Simulation summary

Q: What does EV93 give for an In4AlAs2Sb3(100) slab [Imm2] (t_film = 8.9 Å)?
A: The VBM depth below vacuum is 4.35 eV.

Q: What does TM give for an AlBN2(010) slab [Pc] (t_film = 11.3 Å)?
A: The VBM depth below vacuum is 5.01 eV.

Q: What does r2SCAN+SOC give for an In2Al3P2As3(100) slab [C2] (t_film = 4.5 Å)?
A: The VBM depth below vacuum is 4.91 eV.

Task: estimate the r2SCAN result for the (11-20) surface of Pb4SnSe4Te [R-3m] (8.7 Å film).
Answer: VBM depth below vacuum 4.66 eV

Q: What does HSE06+D3(BJ) give for a sheet of PuBr3-type neodymium(III) bromide (N = 2 layers)?
A: The VBM depth below vacuum is 7.57 eV.

Q: What does r2SCAN give for a LaY2ScO6(010) slab [Cm] (t_film = 5.6 Å)?
A: The VBM depth below vacuum is 4.25 eV.

Q: What does PBEsol give for an ordered Cd0.6Hg0.4Se(11-20) slab [R3m] (t_film = 6.5 Å)?
A: The VBM depth below vacuum is 5.46 eV.

Q: What does HSE06 give for the (100) surface of CuIn2AsSe2 [I-4m2] (8.4 Å film)?
A: The VBM depth below vacuum is 5.19 eV.

Q: What does PBEsol give for the (110) surface of Cs2KNiF6 [Fm-3m] (12.5 Å film) (remark: doubtful)?
A: The VBM depth below vacuum is 4.95 eV.

Q: What does r2SCAN give for a Ba5SnS6(010) slab [C2/m] (t_film = 13.3 Å)?
A: The VBM depth below vacuum is 3.12 eV.

Task: estimate the MS0 result for the (100) surface of YInO3 [Pnma] (8.7 Å film).
Answer: VBM depth below vacuum 5.91 eV

Task: estimate the HSE06 result for an orthorhombic silver indium diselenide(100) slab (t_film = 11.0 Å).
Answer: VBM depth below vacuum 6.13 eV